At the DFT-r2SCAN level, GdTl₃ [Pm3̄m] shows an optical dielectric constant (real part, 633 nm) of -17 and an imaginary relative permittivity (2nk) at 633 nm of 19.
At the DFT-r2SCAN level, Mg₂PtGe₂ [C2/m] shows an optical dielectric constant (real part, 633 nm) of 4.9 and an imaginary relative permittivity (2nk) at 633 nm of 18.
At the DFT-r2SCAN level, Pd₄AuIn [C2/m] shows an optical dielectric constant (real part, 633 nm) of -7.2 and an imaginary relative permittivity (2nk) at 633 nm of 15.
According to DFT-r2SCAN, MgCo₂Ga₂ [P4/mbm] has an optical dielectric constant (real part, 633 nm) of 0.12 and an imaginary relative permittivity (2nk) at 633 nm of 23.
According to DFT-r2SCAN, Y2Rh5Zn2In [P4/mbm] has an optical dielectric constant (real part, 633 nm) of -5.5 and an imaginary relative permittivity (2nk) at 633 nm of 17.
According to DFT-r2SCAN, Zr₁₂InSn₃ [P4/mmm] has an optical dielectric constant (real part, 633 nm) of -2.3 and an imaginary relative permittivity (2nk) at 633 nm of 16.
At the DFT-r2SCAN level, Ca₄RhIr [C2/c] shows an optical dielectric constant (real part, 633 nm) of -1.7 and an imaginary relative permittivity (2nk) at 633 nm of 13.
At the DFT-r2SCAN level, Mo₁₂NiAl₃ [Pmmm] shows an optical dielectric constant (real part, 633 nm) of 3.0 and an imaginary relative permittivity (2nk) at 633 nm of 34.
According to DFT-r2SCAN, Y₆PSe₅ [C2/m] has an optical dielectric constant (real part, 633 nm) of -3.6 and an imaginary relative permittivity (2nk) at 633 nm of 3.1.
According to DFT-r2SCAN, Sc₃Zn₂Ga₄ [C2/m] has an optical dielectric constant (real part, 633 nm) of 3.6 and an imaginary relative permittivity (2nk) at 633 nm of 18.
According to DFT-r2SCAN, Zr₄NbZn₃ [P4/mmm] has an optical dielectric constant (real part, 633 nm) of 4.2 and an imaginary relative permittivity (2nk) at 633 nm of 22.
According to DFT-r2SCAN, AlTa₄S₈ [F4̄3m] has an optical dielectric constant (real part, 633 nm) of 8.9 and an imaginary relative permittivity (2nk) at 633 nm of 4.3.